crystal  case  functional  remark  energy difference ΔE with respect to the unstrained lattice [meV per atom]
fcc Cu  sheared by +5.4% between the [001] and [110] axes  vdW-DF2  doubtful  9.988